Calculated properties

NaPbAt3 [Imm2] / r²SCAN+rVV10 / E$_{form}$: -0.8 eV/atom
Ca$_3$B$_7$C$_{11}$ [Amm2] / r2SCAN / ρ: 2.25 g/cm3 / E$_{coh}$ per atom: 6.62 eV/atom / DOS at E$_F$: 0.198 per eV per atom
KYMg$_4$Se$_4$S$_2$ [P-3m1] / r2SCAN / E$_{form}$: -1.7 eV/atom
Cu$_6$Pd$_3$Te$_5$ [I4/mmm] / r²SCAN+rVV10 / total magnetic moment per atom: 0.0 μB/atom
Cs$_4$HgGa$_{12}$Sb$_6$P$_4$ [R-3] / r2SCAN / E$_{form}$: -0.4 eV/atom
Ga$_2$BiSb$_2$ [P3m1], gap: HSE06, wavelength: 365, period: 100, width: 30, height: 150 / Meep, on r²SCAN / ER of the wire-grid polarizer (WGP) at 365 nm: 40.4 dB / WGP transmission T (λ = 365 nm): 64 %
CaLa$_3$Rh$_4$O$_{14}$ [Pmna] / r2SCAN (remark: the magnetic order is undecided) / largest site-resolved magnetic moment: 0.60 μB / magnetic polarization J: 0.00 T / absolute spin polarisation at the Fermi level: 0.00 % / ferromagnetic stabilization energy relative to the lowest competing magnetic order: -3 meV per magnetic atom
Cs$_4$Zn$_2$SnGeTe$_8$ [P-1] / r²SCAN+rVV10 / a-axis lattice thermal conductivity at 300 K (r2SCAN, phonon BTE): 0.30 W/mK / κ$_{lat}$,b (300 K, BTE, r2SCAN): 0.31 W/mK / lattice thermal conductivity along [001] at 300 K obtained by solving the BTE with r2SCAN force constants: 0.21 W/mK / phonon mean-free-path at a normalised accumulated thermal conductivity of 0.5 at 300 K (Peierls–Boltzmann equation, r²SCAN): 9.6 nm / Tr(κ$_L$)/3 of the isotopically pure material at 300 K (BTE, r2SCAN functional): 0.28 W/mK / 4-phonon to total scattering rate ratio for heat-carrying modes (phonon BTE, r2SCAN, 300 K): 18.2 %
AlMoO$_3$ [Cm] / HSE06 / average volume per atom: 10 A^3/atom
VO(AsO$_4$) [P4/n] / r²SCAN+rVV10 / ρ: 4.27 g/cm3 / signed distance to the hull of all other phases (positive above): -24 meV/atom / E$_{coh}$ per atom: 5.05 eV/atom
Al$_2$VS$_4$ [R-3m] / r²SCAN+rVV10 / average volume per atom: 20 A^3/atom
SrMgZnP$_2$ [P3m1] / HSE06 (remark: with a line 82% as strong at 337 cm⁻¹) / position of the strongest IR peak (HSE06): 228 1/cm
W7Se6S8 [P-62c] / r²SCAN+rVV10 / E$_{form}$: -0.8 eV/atom
Y2O2Te [I4/mmm] / r²SCAN, of the electrons alone, at long wavelengths / linear birefringence: 0.301 / optical refractive index: 2.511
Ru$_5$Si$_3$ [Pbam], spin-orbit: if heavy / r²SCAN with the coupling to phonons / γ (r2SCAN, with SOC correction if any): 23.00 mJ/(mol K²)
Ag6Ge4Si4BP13 [I-4] / r2SCAN / ρ: 4.72 g/cm3 / E$_{coh}$ per atom: 3.73 eV/atom
Fe$_6$GeTe$_6$S$_2$ [C222] / r2SCAN (remark: the magnetic order is undecided) / total magnetic moment per atom: 0.0 μB/atom
CaYIr3Ga [R3m], spin-orbit: if heavy / Eliashberg theory (on r²SCAN's linear response, with PBEsol's spin-orbit correction) / T$_c$ from the isotropic Eliashberg equations using r2SCAN with any SOC correction applied: 7.7 K / superconducting transition temperature from anisotropic Eliashberg theory in r2SCAN, including any correction for spin-orbit coupling: 8.2 K / λ: 1.05 / Allen–Dynes logarithmic average frequency: 10.2 meV / γ (r2SCAN, with SOC correction if any): 26.54 mJ/(mol K²) / clean-limit λ$_L$ (r2SCAN, SOC-corrected where applicable): 100 nm
PtSn$_3$O$_8$ [Cmmm], temperature: 300, mass of: O, mass: 32.3 / Boltzmann equation in r²SCAN, with O's mass set to 32.3 / Tr(κ$_{ph}$)/3 at T = 300 K from the phonon Boltzmann equation at the r2SCAN level, with one atomic species assigned a different mass: 28.39 W/mK / phonon thermal conductivity κ$_{ph}$ in the highest-κ direction at 300 K, from the Boltzmann equation with r2SCAN and a modified mass for one element: 38.18 W/mK / smallest principal component of the lattice thermal conductivity tensor at 300 K from the Boltzmann transport equation with r²SCAN and a modified mass for one element: 23.09 W/mK / ratio of maximum to minimum directional lattice thermal conductivity at 300 K from the Boltzmann transport equation with r2SCAN and an altered atomic mass for one element: 1.65 / mean phonon thermal conductivity of the isotopically pure crystal at 300 K from the Boltzmann transport equation in r2SCAN, with the mass of one element altered: 29.01 W/mK / mean phonon Γ/ω at 300 K (r2SCAN BTE, atomic mass of one species altered): 0.67 %
Sr3PbO4 [Pm-3m] / HSE06 / computed VBM–CBM gap: 2.2 eV
BeB2Se4 [I-4] / r2SCAN / high-frequency dielectric constant ε$_∞$ (r2SCAN): 7.09
Mg$_5$In$_6$(20-1) [C2/m] / r2SCAN / work function φ: 3.9 eV
Na2ZrS3 [C2/m], gap: HSE06, wavelength: 193, period: 100, width: 30, height: 150 / r²SCAN with the gap of HSE06, with independent particles / n$_{film}$(193 nm): 2.07 / imaginary refractive index k of the film at 193 nm: 1.85
PbHfSiO5 [P-1], temperature: 300 / Boltzmann equation in r²SCAN / direction-averaged lattice contribution to the thermal conductivity at 300 K from Boltzmann transport theory at the r2SCAN level: 2.04 W/mK / smallest principal value of the lattice thermal conductivity tensor at 300 K from the Boltzmann transport equation with r²SCAN: 1.69 W/mK / r2SCAN Boltzmann-transport lattice thermal conductivity anisotropy (highest/lowest direction) at 300 K: 1.48 / average frequency-normalised phonon broadening at 300 K at the r2SCAN level: 2.8 % / relative coherence contribution to the lattice thermal conductivity at 300 K (BTE, r2SCAN): 16.98 %